Relaxed structures from a DFT study of an As vacancy near the interface of HfO2 on Ga-terminated GaAs(001)

They can include metastable forms and reference structures, such as a clean host or a free molecule. Learned potentials proposed many of the starting structures, and made any amorphous part.

A periodic cell (As39Ga48H2Hf38O87, charge -3), relaxed in HSE06:
214
Lattice="11.3358 0 0 0 11.3358 0 0.2078 -0.655 27.7449" pbc="T T T"
Ga 8.276 0.37 0.237
Ga 5.478 8.319 0.235
Ga 3.335 10.875 0.197
Ga 5.886 2.705 0.443
Ga 11.033 3.065 0.375
Ga 2.486 5.564 0.447
Ga 0.386 8.174 0.564
Ga 8.659 5.6 0.785
As 7.169 9.783 1.532
As 4.322 1.294 1.659
As 9.916 1.38 1.751
As 4.187 6.891 1.757
As 1.653 9.838 1.762
As 1.325 4.081 1.893
As 7.134 4.164 1.952
As 10.117 7.054 2.015
Ga 0.11 -0.072 3.093
Ga 5.785 11.186 3.074
Ga 2.902 2.68 3.157
Ga 5.681 5.617 3.239
Ga 8.576 8.543 3.172
Ga 8.574 2.729 3.299
Ga 2.9 8.359 3.252
Ga 0.095 5.563 3.402
As 1.484 1.303 4.586
As 7.139 1.267 4.603
As 4.29 4.139 4.598
As 7.163 7.051 4.573
As 4.357 9.822 4.573
As 10.035 9.893 4.586
As 9.973 4.138 4.717
As 1.534 6.988 4.728
Ga 2.917 -0.113 6.011
Ga 8.606 -0.071 6.045
Ga 5.739 2.73 6.01
Ga 5.759 8.43 6.033
Ga 0.094 2.71 6.074
Ga 2.947 5.556 6.104
Ga 8.543 5.608 6.051
Ga 0.075 8.441 6.053
As 4.335 1.314 7.417
As 7.144 4.157 7.444
As 9.994 7.009 7.434
As 7.185 9.838 7.43
As 10.013 1.312 7.494
As 1.517 4.126 7.457
As 4.371 7.005 7.471
As 1.504 9.842 7.464
Ga 0.084 5.559 8.844
Ga 5.763 -0.083 8.857
Ga 2.966 2.74 8.877
Ga 8.579 2.748 8.893
Ga 5.774 5.587 8.92
Ga 2.928 8.42 8.894
Ga 8.588 8.425 8.862
Ga 0.09 -0.106 8.95
As 1.524 6.947 10.226
As 7.168 1.297 10.301
As 1.54 1.363 10.278
As 4.348 4.172 10.301
As 9.971 4.2 10.262
As 7.186 7.054 10.295
As 9.964 9.792 10.321
As 4.374 9.854 10.291
Ga 2.978 -0.028 11.71
Ga 5.755 2.73 11.717
Ga 0.155 2.872 11.676
Ga 8.674 5.732 11.732
Ga 11.335 8.222 11.66
Ga 8.487 -0.189 11.805
Ga 2.893 5.572 11.778
Ga 5.836 8.507 11.769
As 1.548 9.694 12.839
As 10.091 1.315 12.882
As 4.439 7.01 13.036
As 7.219 4.228 13.051
As 4.329 1.413 13.224
Ga 1.604 4.082 13.199
As 10.269 6.703 13.263
As 7.16 9.76 13.389
Ga 11.226 10.877 14.069
Ga 8.632 2.658 14.229
Ga 2.851 8.276 14.354
Ga 5.609 5.412 14.461
Ga 8.97 8.299 14.616
Ga 6.011 0.316 14.704
Ga 3.103 3.068 14.819
O 7.526 1.367 14.911
O 9.884 9.895 14.915
O 1.739 6.978 14.958
O 4.383 4.324 15.381
H 3.42 9.31 15.427
O 0.604 -0.131 15.756
O 9.076 2.992 16.028
O 6.069 5.964 16.172
O 3.18 1.978 16.287
O 8.383 7.677 16.312
O 5.86 0.743 16.548
O 10.993 8.139 16.502
O 5.643 8.976 16.742
O 11.031 5.633 16.782
Hf 1.402 6.922 16.844
Hf 10.482 10.162 16.933
Hf 7.85 1.472 16.988
O 3.538 7.16 17.002
Hf 1.7 0.869 17.098
O 8.776 -0.187 17.157
O 0.766 2.745 17.167
Hf 10.395 3.84 17.336
Hf 4.304 5.236 17.27
O 3.378 -0.281 17.373
Hf 6.623 7.468 17.368
O 2.258 5.109 17.565
Hf 3.84 9.109 17.619
O 1.761 8.845 17.772
Hf 9.903 7.182 17.891
Hf 4.589 1.43 18.014
O 11.393 0.237 18.209
O 4.096 3.488 18.342
O 9.117 5.236 18.392
O 6.601 2.081 18.566
O 9.189 2.298 18.565
O 5.403 6.162 18.695
O 10.357 9.132 18.698
Hf 1.97 3.572 18.816
O 8.017 7.752 18.866
O 2.435 1.559 19.017
O 11.241 3.843 19.238
O 0.177 6.933 19.207
O 4.898 8.592 19.314
O 4.928 0.27 19.569
Hf 0.901 8.96 19.62
Hf 10.586 1.131 19.844
O 2.59 7.321 20.028
Hf 9.585 4.701 20.231
O 2.688 10.117 20.154
Hf 7.641 2.118 20.287
O 8.81 0.45 20.417
Hf 4.516 6.827 20.508
O 2.224 4.568 20.581
O 0.176 10.754 20.678
Hf 7.944 8.077 20.784
Hf 4.805 10.056 20.778
O 7.668 4.097 20.87
O 0.752 1.871 21.099
O 9.685 2.74 21.099
Hf 2.304 0.481 21.159
O 9.216 6.527 21.179
O 6.759 9.709 21.199
O 4.978 4.829 21.297
O 6.472 6.832 21.324
Hf 1.367 6.426 21.356
O 11.109 5.077 21.584
O 0.547 8.269 21.564
O 9.244 9.398 21.61
O 6.764 1.195 21.846
O 3.499 2.218 21.764
O 4.416 8.35 21.973
Hf 8.034 -0.386 22.24
Hf 3.34 4.129 22.231
O 4.105 -0.083 22.254
Hf 6.641 5.017 22.396
O 3.128 6.256 22.405
Hf 11.229 3.134 22.453
Hf 11.061 9.874 22.601
O 1.558 -0.497 22.798
Hf 9.997 6.304 23.119
O 9.835 0.179 23.195
O 1.602 3.875 23.25
Hf 4.674 1.493 23.408
O 7.931 6.244 23.391
O 0.636 6.432 23.52
O 6.315 3.082 23.615
O 9.861 4.236 23.572
O 10.068 8.327 23.727
Hf 4.103 7.642 23.835
O 0.286 1.991 24.049
O 5.507 5.646 24.035
O 7.566 10.232 24.032
O 3.858 3.436 24.209
O 2.256 8.311 24.536
O 4.308 9.757 24.463
O 2.959 1.135 24.554
O 5.974 7.98 24.611
Hf 2.386 10.403 24.689
O 11.461 10.225 24.797
O 5.873 0.724 24.868
Hf 10.511 0.708 25.13
Hf 1.884 2.923 25.088
O 3.299 6.129 25.223
O 9.1 2.164 25.333
Hf 7.091 2.37 25.336
O 9.592 6.29 25.319
Hf 7.358 6.535 25.313
Hf 6.129 9.851 25.284
Hf 1.356 6.579 25.386
Hf 9.821 4.247 25.583
O 7.733 4.407 25.574
O 0.572 4.581 25.601
Hf 9.872 8.794 25.617
Hf 4.708 4.699 25.668
O 7.956 8.363 26.12
O 0.476 1.8 26.472
O 9.518 10.675 26.463
O 11.39 7.921 26.556
O 2.437 10.63 26.618
O 5.69 3.075 26.656
O 3.065 3.889 26.667
O 5.81 6.234 26.711
O 7.284 0.946 27.245
O 5.051 9.273 27.199
H 8.187 5.959 27.54
O 1.753 6.325 27.513
O 9.999 3.747 27.602

A periodic cell (As39Ga48H2Hf38O87, charge -4, net moment 1 μB), relaxed in HSE06:
214
Lattice="11.3358 0 0 0 11.3358 0 0.2078 -0.655 27.7449" pbc="T T T"
Ga 8.29 0.379 0.234
Ga 5.499 8.321 0.247
Ga 3.352 10.869 0.21
Ga 5.908 2.707 0.445
Ga 11.047 3.062 0.37
Ga 2.498 5.554 0.459
Ga 0.397 8.168 0.579
Ga 8.68 5.593 0.78
As 7.189 9.787 1.528
As 4.343 1.291 1.658
As 9.933 1.379 1.745
As 4.199 6.882 1.751
As 1.67 9.829 1.768
As 1.334 4.07 1.896
As 7.15 4.164 1.952
As 10.122 7.052 2.018
Ga 5.806 11.183 3.095
Ga 0.126 11.26 3.116
Ga 2.914 2.665 3.179
Ga 8.584 8.544 3.194
Ga 8.59 2.727 3.313
Ga 5.684 5.606 3.256
Ga 2.909 8.341 3.27
Ga 0.097 5.556 3.419
As 1.499 1.293 4.608
As 7.162 1.263 4.617
As 4.296 4.125 4.614
As 7.161 7.049 4.576
As 4.372 9.806 4.571
As 10.045 9.895 4.602
As 9.978 4.136 4.734
As 1.536 6.975 4.745
Ga 2.94 -0.143 6.04
Ga 5.754 2.718 6.046
Ga 8.639 -0.055 6.095
Ga 0.107 2.713 6.111
Ga 2.926 5.52 6.143
Ga 8.53 5.608 6.078
Ga 0.079 8.436 6.089
Ga 5.762 8.42 6.061
As 4.357 1.285 7.431
As 7.194 9.835 7.444
As 10.039 1.332 7.54
As 1.512 4.107 7.52
As 7.146 4.156 7.475
As 4.362 6.983 7.479
As 9.978 7.009 7.45
As 1.516 9.825 7.492
Ga 5.797 -0.091 8.906
Ga 2.932 2.62 8.935
Ga 11.32 5.512 8.905
Ga 2.913 8.366 8.936
Ga 8.583 8.434 8.902
Ga 0.209 -0.022 9.012
Ga 8.657 2.842 8.975
Ga 5.735 5.563 8.955
As 7.238 1.315 10.306
As 4.304 4.119 10.312
As 1.499 6.863 10.26
As 7.155 7.041 10.318
As 4.379 9.811 10.301
As 9.987 9.865 10.283
As 10.13 4.08 10.45
As 1.468 1.476 10.465
Ga 8.636 5.598 11.63
Ga 11.385 8.328 11.564
Ga 2.966 -0.03 11.653
Ga 5.787 2.723 11.692
Ga 2.586 5.184 11.842
Ga 5.73 8.406 11.809
Ga 8.692 -0.007 11.886
As 10.542 1.725 12.815
As 1.503 9.738 12.884
As 4.238 6.833 12.972
As 7.229 4.183 13.093
As 9.979 7.024 13.117
As 4.408 1.36 13.189
As 7.089 9.823 13.304
Ga 1.159 3.681 13.396
Ga 11.167 -0.276 14.042
Ga 8.771 2.6 14.179
Ga 2.72 8.173 14.291
Ga 5.53 5.353 14.398
Ga 0.189 5.66 14.484
Ga 6.077 0.343 14.639
Ga 8.759 8.546 14.56
Ga 3.104 2.908 14.694
O 7.655 1.307 14.892
O 9.853 10.012 14.934
O 1.579 6.877 15.04
O 4.278 4.29 15.34
H 3.271 9.145 15.453
O 0.632 -0.133 15.765
O 9.09 2.994 16.05
O 6.007 5.923 16.13
O 3.227 1.955 16.306
O 8.338 7.715 16.255
O 5.907 0.776 16.509
O 11.006 5.59 16.46
O 10.993 8.169 16.473
O 5.62 8.94 16.672
Hf 10.514 10.184 16.904
Hf 7.88 1.478 16.959
O 3.48 7.133 17.008
Hf 1.737 0.86 17.083
Hf 1.406 6.947 17.07
O 8.82 -0.16 17.224
O 0.788 2.715 17.208
Hf 4.256 5.182 17.216
Hf 10.431 3.816 17.296
Hf 6.578 7.424 17.303
O 3.416 -0.295 17.356
O 2.219 5.09 17.622
Hf 3.846 9.113 17.556
Hf 9.819 7.256 17.789
O 1.769 8.892 17.795
Hf 4.626 1.425 17.969
O 11.444 0.207 18.233
O 4.1 3.48 18.341
O 9.208 5.273 18.322
O 6.626 2.093 18.555
O 9.229 2.334 18.576
O 5.368 6.141 18.65
O 10.32 9.117 18.699
O 7.97 7.741 18.808
Hf 1.987 3.533 18.868
O 0.236 6.932 18.892
O 2.47 1.528 19.034
O 11.272 3.896 19.217
O 4.87 8.575 19.275
O 4.962 0.234 19.519
Hf 0.883 8.97 19.623
Hf 10.594 1.118 19.825
O 2.559 7.292 20.059
Hf 9.606 4.705 20.184
O 2.674 10.107 20.162
Hf 7.657 2.121 20.271
O 8.82 0.451 20.408
Hf 4.527 6.813 20.462
O 2.247 4.565 20.62
Hf 7.946 8.078 20.733
Hf 4.803 10.044 20.74
O 0.163 10.733 20.686
O 7.688 4.107 20.839
O 0.767 1.875 21.065
O 9.712 2.752 21.086
O 9.231 6.533 21.114
Hf 2.315 0.477 21.151
O 6.76 9.701 21.162
O 4.997 4.829 21.276
O 6.483 6.826 21.279
Hf 1.43 6.396 21.465
O 0.469 8.197 21.505
O 11.124 5.106 21.552
O 9.236 9.38 21.599
O 6.771 1.191 21.823
O 3.516 2.21 21.758
O 4.424 8.33 21.947
Hf 8.032 -0.398 22.219
O 4.123 -0.09 22.223
Hf 3.395 4.109 22.255
Hf 11.251 3.151 22.43
Hf 6.66 5.017 22.378
O 3.172 6.234 22.459
Hf 11.058 9.866 22.596
O 1.566 -0.528 22.78
Hf 10.006 6.324 23.083
O 9.843 0.153 23.18
O 1.626 3.887 23.233
Hf 4.692 1.47 23.401
O 7.948 6.26 23.353
O 9.889 4.256 23.543
O 0.648 6.439 23.528
O 6.322 3.067 23.587
O 10.082 8.332 23.723
Hf 4.128 7.65 23.829
O 0.294 1.995 24.016
O 5.53 5.632 24.023
O 7.555 10.242 24.009
O 3.875 3.424 24.218
O 4.323 9.759 24.446
O 2.961 1.126 24.528
O 2.267 8.308 24.516
O 5.996 7.98 24.592
Hf 2.393 10.396 24.688
O 11.478 10.228 24.791
O 5.878 0.722 24.868
Hf 10.524 0.714 25.119
Hf 1.894 2.925 25.081
O 3.329 6.151 25.238
O 9.114 2.17 25.296
Hf 7.101 2.37 25.327
O 9.604 6.294 25.288
Hf 7.378 6.536 25.296
Hf 6.138 9.849 25.285
Hf 1.38 6.578 25.406
O 7.747 4.406 25.529
Hf 9.833 4.256 25.564
O 0.589 4.584 25.578
Hf 9.894 8.798 25.618
Hf 4.725 4.71 25.681
O 7.976 8.366 26.095
O 0.489 1.803 26.447
O 9.527 10.683 26.44
O 5.71 3.085 26.647
O 11.409 7.919 26.552
O 2.466 10.621 26.609
O 3.071 3.892 26.652
O 5.841 6.237 26.696
O 7.307 0.962 27.22
O 5.065 9.265 27.18
H 8.228 5.931 27.493
O 1.751 6.307 27.509
O 10.016 3.744 27.57

A periodic cell (As39Ga48H2Hf38O87, charge +1), relaxed in HSE06:
214
Lattice="11.3358 0 0 0 11.3358 0 0.2078 -0.655 27.7449" pbc="T T T"
Ga 8.295 0.361 0.23
Ga 5.495 8.315 0.24
Ga 3.362 10.864 0.212
Ga 5.913 2.682 0.445
Ga 11.054 3.046 0.372
Ga 2.499 5.536 0.471
Ga 0.394 8.158 0.582
Ga 8.684 5.574 0.776
As 7.181 9.771 1.532
As 4.348 1.276 1.665
As 9.935 1.362 1.747
As 4.203 6.875 1.756
As 1.67 9.822 1.762
As 1.337 4.047 1.907
As 7.153 4.147 1.947
As 10.119 7.035 2.016
Ga 0.122 11.239 3.085
Ga 5.796 11.163 3.076
Ga 2.918 2.641 3.162
Ga 5.694 5.593 3.232
Ga 2.907 8.336 3.248
Ga 8.575 8.517 3.172
Ga 8.587 2.709 3.29
Ga 0.098 5.543 3.396
As 7.154 1.245 4.6
As 1.503 1.256 4.598
As 4.302 4.113 4.596
As 7.164 7.024 4.585
As 4.361 9.794 4.577
As 10.041 9.868 4.583
As 9.975 4.122 4.718
As 1.537 6.965 4.728
Ga 8.604 -0.107 6.028
Ga 0.113 2.692 6.031
Ga 5.747 2.699 5.991
Ga 0.069 8.412 6.038
Ga 5.748 8.398 6.028
Ga 2.918 11.162 6.028
Ga 2.956 5.531 6.087
Ga 8.544 5.584 6.051
As 4.343 1.282 7.407
As 1.515 4.106 7.446
As 7.18 9.8 7.428
As 10.032 1.3 7.453
As 7.125 4.147 7.454
As 4.356 6.978 7.487
As 9.992 6.992 7.451
As 1.513 9.744 7.509
Ga 5.75 -0.131 8.828
Ga 8.571 2.71 8.818
Ga 3.011 2.758 8.822
Ga 0.127 5.577 8.817
Ga 0.076 -0.148 8.868
Ga 5.747 5.579 8.927
Ga 8.57 8.4 8.861
Ga 2.893 8.278 8.986
As 1.637 1.272 10.203
As 7.202 1.26 10.236
As 9.963 4.229 10.225
As 4.331 4.158 10.32
As 7.176 7.028 10.335
As 4.342 9.811 10.278
As 9.953 9.81 10.291
As 1.537 6.73 10.424
Ga 11.259 2.516 11.26
Ga 11.391 8.298 11.548
Ga 5.802 2.7 11.589
Ga 8.556 5.583 11.746
Ga 8.464 -0.177 11.773
Ga 3.003 -0.092 11.751
Ga 5.722 8.442 11.758
Ga 2.836 5.144 12.1
As 10.082 1.35 12.939
As 1.524 9.657 12.891
As 4.348 1.49 13.098
As 7.132 4.183 13.104
As 4.303 6.956 13.051
As 9.822 7.179 13.117
As 6.91 9.93 13.333
Ga 11.171 10.848 14.048
Ga 3.032 3.347 14.142
Ga 8.596 2.687 14.272
Ga 5.552 5.481 14.476
Ga 2.823 8.256 14.454
Ga 5.934 0.546 14.685
Ga 8.492 8.667 14.682
O 7.609 1.299 14.935
O 9.751 10.008 14.94
Ga 11.155 6.827 15.02
O 2.193 2.168 15.225
O 4.188 4.398 15.236
O 1.661 6.963 15.198
H 3.363 9.309 15.482
O 0.542 -0.182 15.719
O 9.049 3.046 16.056
O 5.995 6.006 16.194
O 8.245 7.827 16.347
O 10.989 8.168 16.393
O 5.769 1.101 16.479
O 10.891 5.665 16.466
Hf 1.641 1.1 16.757
O 5.584 9.131 16.758
Hf 10.406 10.295 16.941
O 3.381 0.043 16.983
Hf 7.805 1.564 17.044
O 3.632 7.246 17.122
O 8.694 -0.099 17.224
Hf 4.248 5.198 17.206
O 0.766 2.889 17.27
Hf 1.613 7.041 17.297
Hf 10.365 3.899 17.363
Hf 6.362 7.534 17.511
O 2.255 5.166 17.748
Hf 9.766 7.3 17.832
O 1.863 9.021 17.822
Hf 3.913 9.505 17.753
O 11.35 0.413 18.076
Hf 4.596 1.367 18.106
O 4.016 3.375 18.094
O 9.198 5.355 18.392
O 9.149 2.429 18.568
O 10.343 9.186 18.632
O 6.546 1.928 18.743
O 5.35 5.961 18.707
O 2.531 1.53 18.935
Hf 1.948 3.526 18.932
O 0.237 7.039 18.871
O 7.935 7.775 18.861
O 4.906 -0.358 19.049
O 11.239 3.964 19.25
O 5.012 8.4 19.274
Hf 0.915 9.017 19.652
Hf 10.608 1.164 19.805
O 2.543 7.295 20.025
O 2.714 10.099 20.109
Hf 9.593 4.739 20.255
O 8.856 0.47 20.421
Hf 7.693 2.133 20.377
Hf 4.514 6.697 20.487
O 2.285 4.6 20.625
O 0.216 10.793 20.627
Hf 7.91 8.052 20.808
Hf 4.81 9.892 20.805
O 7.711 4.12 20.903
O 0.822 1.949 20.977
O 9.739 2.751 21.092
O 9.255 6.566 21.147
Hf 2.286 0.458 21.168
O 6.753 9.697 21.229
O 5.018 4.749 21.308
O 6.445 6.791 21.317
Hf 1.439 6.412 21.497
O 0.502 8.236 21.5
O 11.142 5.12 21.578
O 9.249 9.388 21.588
O 3.487 2.203 21.736
O 6.766 1.166 21.845
O 4.385 8.291 21.939
O 4.183 -0.052 22.073
Hf 8.061 -0.407 22.254
Hf 3.399 4.089 22.294
O 3.2 6.221 22.449
Hf 11.271 3.146 22.452
Hf 6.657 4.98 22.455
Hf 11.056 9.86 22.619
O 1.602 10.763 22.753
Hf 10.016 6.32 23.128
O 9.868 0.157 23.172
O 1.629 3.893 23.255
Hf 4.711 1.457 23.398
O 7.949 6.267 23.368
O 9.906 4.24 23.549
O 0.669 6.466 23.535
O 6.328 3.054 23.587
O 10.09 8.339 23.727
Hf 4.132 7.617 23.869
O 0.331 1.957 24.001
O 7.59 10.229 24.037
O 5.517 5.629 24.052
O 3.89 3.39 24.232
O 4.335 9.777 24.384
O 2.979 1.092 24.485
O 5.993 7.977 24.617
O 2.3 8.293 24.567
Hf 2.397 10.378 24.711
O 11.497 10.226 24.773
O 5.888 0.714 24.855
Hf 10.54 0.708 25.136
Hf 1.906 2.904 25.096
O 3.327 6.122 25.244
O 9.129 2.159 25.299
Hf 7.116 2.357 25.339
O 9.623 6.281 25.292
Hf 7.384 6.533 25.32
Hf 6.128 9.859 25.281
Hf 1.381 6.557 25.432
O 7.751 4.393 25.521
Hf 9.84 4.239 25.577
O 0.598 4.561 25.584
Hf 9.895 8.791 25.634
Hf 4.732 4.69 25.712
O 7.992 8.344 26.123
O 0.499 1.793 26.448
O 9.555 10.673 26.454
O 11.415 7.913 26.562
O 2.487 10.64 26.618
O 5.723 3.065 26.657
O 3.078 3.871 26.671
O 5.843 6.222 26.714
O 7.309 0.937 27.218
O 5.065 9.259 27.172
H 8.236 5.911 27.487
O 1.75 6.289 27.53
O 10.023 3.723 27.58

A periodic cell (As39Ga48H2Hf38O87, charge -2, net moment 1 μB), relaxed in HSE06:
214
Lattice="11.3358 0 0 0 11.3358 0 0.2078 -0.655 27.7449" pbc="T T T"
Ga 8.283 0.371 0.223
Ga 5.481 8.327 0.24
Ga 3.35 10.87 0.21
Ga 5.899 2.696 0.44
Ga 11.044 3.055 0.368
Ga 2.486 5.547 0.458
Ga 0.387 8.165 0.571
Ga 8.669 5.586 0.77
As 7.166 9.783 1.52
As 4.33 1.287 1.656
As 9.916 1.376 1.736
As 4.183 6.882 1.743
As 1.656 9.828 1.758
As 1.318 4.065 1.894
As 7.136 4.16 1.942
As 10.104 7.049 2.005
Ga 5.776 11.168 3.088
Ga 0.101 11.253 3.097
Ga 2.896 2.659 3.168
Ga 5.665 5.599 3.24
Ga 8.552 8.526 3.179
Ga 8.568 2.717 3.301
Ga 2.884 8.335 3.259
Ga 0.07 5.551 3.407
As 1.471 1.288 4.593
As 7.129 1.255 4.601
As 4.275 4.122 4.6
As 7.128 7.038 4.578
As 4.34 9.794 4.575
As 10.012 9.883 4.576
As 9.943 4.135 4.728
As 1.514 6.963 4.733
Ga 5.724 2.709 6.022
Ga 11.377 8.425 6.048
Ga 2.89 11.182 6.023
Ga 8.582 -0.091 6.053
Ga 0.087 2.72 6.079
Ga 2.917 5.52 6.126
Ga 8.484 5.587 6.078
Ga 5.711 8.391 6.064
As 4.317 1.279 7.407
As 9.946 7.004 7.426
As 7.148 9.812 7.435
As 9.985 1.323 7.472
As 1.489 4.112 7.5
As 7.069 4.156 7.491
As 4.312 6.972 7.513
As 1.473 9.794 7.472
Ga 0.069 -0.096 8.9
Ga 5.721 -0.124 8.868
Ga 2.976 2.695 8.893
Ga 8.561 2.754 8.889
Ga 0.065 5.628 8.863
Ga 8.531 8.393 8.874
Ga 5.635 5.529 9.023
Ga 2.799 8.307 8.968
As 1.524 1.313 10.262
As 7.145 1.295 10.271
As 10.017 4.164 10.254
As 7.129 7.012 10.338
As 4.321 9.774 10.275
As 9.916 9.836 10.265
As 1.544 6.76 10.404
As 4.173 4.141 10.452
Ga 11.406 8.335 11.477
Ga 2.957 -0.088 11.68
Ga 5.714 2.71 11.664
Ga 0.46 3.085 11.685
Ga 8.565 5.527 11.663
Ga 8.516 -0.097 11.774
Ga 5.649 8.363 11.811
Ga 2.412 4.606 12.495
As 10.206 1.474 12.781
As 1.503 9.676 12.896
As 4.199 6.772 12.963
As 7.16 4.184 13.111
As 9.853 7.141 13.064
As 4.288 1.402 13.174
As 6.958 9.872 13.267
Ga 11.141 10.956 13.982
Ga 8.655 2.624 14.188
Ga 2.869 8.215 14.354
Ga 5.619 5.544 14.485
Ga 5.98 0.419 14.594
Ga 3.192 3.238 14.644
Ga 8.554 8.638 14.601
O 7.614 1.28 14.883
O 9.797 9.995 14.905
Ga 11.191 6.801 14.963
O 1.691 6.934 15.183
O 4.526 4.338 15.45
H 3.372 9.203 15.474
O 0.509 -0.043 15.687
O 9.031 3.012 16.029
O 3.11 2.175 16.21
O 6.085 6.115 16.214
O 8.325 7.878 16.348
O 5.807 0.925 16.423
O 10.875 5.659 16.445
O 11.045 8.149 16.366
O 5.626 9.159 16.777
Hf 1.635 1.009 16.939
Hf 10.426 10.269 16.872
Hf 7.79 1.514 16.958
O 3.291 -0.147 17.067
O 0.73 2.861 17.111
O 8.732 -0.123 17.2
Hf 1.646 7.03 17.244
O 3.666 7.245 17.195
Hf 10.347 3.867 17.296
Hf 4.373 5.224 17.298
Hf 6.477 7.592 17.487
O 2.309 5.138 17.628
Hf 9.821 7.277 17.795
O 1.857 8.989 17.819
Hf 3.933 9.436 17.761
Hf 4.518 1.435 17.879
O 11.352 0.344 18.134
O 4.113 3.48 18.362
O 9.215 5.337 18.372
O 6.525 1.968 18.617
O 9.139 2.407 18.563
O 10.381 9.161 18.592
Hf 1.991 3.563 18.834
O 5.48 6.056 18.755
O 2.446 1.547 18.92
O 0.28 6.997 18.865
O 8.019 7.785 18.875
O 4.867 -0.233 19.044
O 11.252 3.873 19.198
O 5.056 8.462 19.317
Hf 0.907 9.018 19.62
Hf 10.597 1.18 19.812
O 2.583 7.291 20.02
O 2.706 10.101 20.112
Hf 9.608 4.71 20.218
Hf 7.647 2.14 20.26
O 8.836 0.483 20.392
Hf 4.558 6.768 20.502
O 2.259 4.584 20.583
O 0.2 10.777 20.636
Hf 4.849 9.992 20.747
Hf 7.936 8.057 20.806
O 7.699 4.114 20.85
O 0.79 1.898 21.042
O 9.728 2.76 21.09
O 9.258 6.543 21.139
Hf 2.284 0.453 21.162
O 6.778 9.715 21.202
O 5.026 4.781 21.314
O 6.471 6.816 21.36
O 11.152 5.108 21.545
Hf 1.446 6.417 21.451
O 0.5 8.229 21.481
O 9.255 9.404 21.579
O 3.48 2.202 21.723
O 6.736 1.172 21.768
O 4.401 8.356 21.929
O 4.167 -0.047 22.102
Hf 8.059 -0.37 22.216
Hf 3.385 4.092 22.233
Hf 11.268 3.148 22.44
Hf 6.675 4.972 22.435
O 3.205 6.239 22.423
Hf 11.058 9.867 22.598
O 1.597 10.774 22.757
Hf 10.027 6.314 23.103
O 9.869 0.169 23.159
O 1.633 3.899 23.236
Hf 4.712 1.479 23.381
O 7.967 6.251 23.363
O 9.904 4.249 23.541
O 0.676 6.461 23.51
O 6.35 3.043 23.569
O 10.092 8.338 23.708
Hf 4.128 7.655 23.83
O 0.325 1.975 24.005
O 7.572 10.262 24.001
O 5.558 5.624 24.056
O 3.898 3.417 24.195
O 4.331 9.785 24.396
O 2.978 1.116 24.487
O 2.289 8.313 24.535
O 5.992 7.988 24.584
Hf 2.399 10.396 24.701
O 5.878 0.724 24.846
O 11.488 10.233 24.766
Hf 10.538 0.718 25.128
Hf 1.91 2.921 25.076
O 3.331 6.145 25.215
O 9.125 2.165 25.289
Hf 7.112 2.361 25.338
O 9.624 6.291 25.286
Hf 7.377 6.534 25.301
Hf 6.14 9.859 25.267
Hf 1.383 6.571 25.408
O 7.753 4.396 25.517
Hf 9.84 4.252 25.57
O 0.596 4.578 25.565
Hf 9.896 8.799 25.612
Hf 4.727 4.711 25.695
O 7.981 8.367 26.08
O 0.493 1.804 26.44
O 9.539 10.68 26.435
O 11.415 7.926 26.541
O 5.711 3.08 26.641
O 3.067 3.888 26.644
O 2.473 10.643 26.609
O 5.837 6.238 26.698
O 7.3 0.955 27.2
O 5.053 9.266 27.154
H 8.227 5.919 27.468
O 1.743 6.301 27.503
O 10.013 3.736 27.566
